compound  symmetry  case  functional  remark  E_surf [J m-2]  measured
Hf2CN4(10-11)  P-3m1, No. 164  11.3 Å film  rMS-RPBEl  doubtful: it includes the strain energy of another functional's geometry  0.8  -
RuIrNi2Al4(11-20)  R-3m, No. 166  10.4 Å film  r²SCAN  -  1.8  -
IrNiCuAl  F-43m  (110) surface, 4.1 Å film  r²SCAN  -  2.1  -
BaGa(100)  I4/mmm, No. 139  3.7 Å film  LDA  doubtful: it includes the strain energy of another functional's geometry  0.9  -
Hf3Ni2Si4  C2/m  (110) surface, 10.7 Å film  HISS+SOC  doubtful: it includes the strain energy of another functional's geometry  2.0  -
AgCuIn2Se4  I-42m  (100) surface, 8.9 Å film  PBEsol  -  0.8  -
D0a NbPt3(100)  -  4.6 Å film  LDA  doubtful: it includes the strain energy of another functional's geometry  2.3  -
KHBr2(11-20)  P6_3/mmc, No. 194  12.8 Å film  r²SCAN+rVV10  -  0.2  -
R-diniobium pentoxide(010)  C2/m, No. 12  7.6 Å film  HSE06  -  0.7  -
aluminium(001)  P4_132, No. 213  6.9 Å film  EAM (force field)  -  0.9  Al (Fm-3m): mean surface energy 1.08 J/m² (solid at melting point)
Sc5S6(010)  C2/m, No. 12  10.9 Å film  vdW-DF3-opt2  doubtful: it includes the strain energy of another functional's geometry  1.7  -
PtAl4Ge  P4/mmm  (101) surface, 3.4 Å film  PBEsol  -  1.0  -
Ti5In  Cmmm  (100) surface, 8.2 Å film  PET-MAD-S 1.6 (machine-learned potential)  -  1.9  -
alpha-lithium iridate(010)  -  4.2 Å film  r²SCAN  -  2.8  -
MgCuInTe3(010)  Cm, No. 8  8.9 Å film  MS0  doubtful: it includes the strain energy of another functional's geometry  0.3  -
PdAu3Cu2In3(10-10)  P-62m, No. 189  13.2 Å film  PET-MAD-S 1.6 (machine-learned potential)  -  1.0  -
barium magnesium tetrafluoride(010)  Cmcm, No. 63  14.4 Å film  PBEsol  -  0.3  -
BaMgAgGe2(100)  I-4m2, No. 119  9.0 Å film  HISS+SOC  doubtful: it includes the strain energy of another functional's geometry  0.9  -
MgLa2Al(110)  Fm-3m, No. 225  10.8 Å film  HSE12s  doubtful: it includes the strain energy of another functional's geometry  0.9  -
Sr2OsH6(110)  Fm-3m, No. 225  8.0 Å film  HSE06  -  0.8  -
Sc8Ta(001)  I4/mmm, No. 139  4.5 Å film  r²SCAN  -  1.2  -
MgLa2SiO6(100)  I4/m, No. 87  10.7 Å film  PBEsol  -  1.2  -
ordered InP0.6As0.4(100)  C2, No. 5  18.8 Å film  r²SCAN  -  0.9  -
Rh2ZnSn4(10-11)  R-3m, No. 166  3.7 Å film  r²SCAN  -  0.8  -
ordered Zr2.5Ti0.5Zn2(110)  P4/mmm, No. 123  6.9 Å film  r²SCAN  -  1.8  -
Ag2GaAl4  R-3m  (11-20) surface, 7.5 Å film  HSE06  doubtful: it includes the strain energy of another functional's geometry  0.8  -
V4Cr2Mn3  P-3m1  (10-11) surface, 12.6 Å film  WC  doubtful: it includes the strain energy of another functional's geometry  3.7  -
Cd3Zn2SeTe4(010)  Imm2, No. 44  6.6 Å film  PBEsol  -  0.3  -
Zr4IrGa(100)  I422, No. 97  13.2 Å film  HSE06  doubtful: it includes the strain energy of another functional's geometry  2.0  -
Ru2NiCu5(11-20)  P3m1, No. 156  3.9 Å film  HISS  doubtful: it includes the strain energy of another functional's geometry  1.5  -
arsenopyrite-type FeAsSe(010)  -  5.8 Å film  HSE06  doubtful: it includes the strain energy of another functional's geometry  1.1  -
In3Ga2As4Sb  R3m  (11-20) surface, 4.2 Å film  PET-OMat-S (machine-learned potential)  -  0.3  -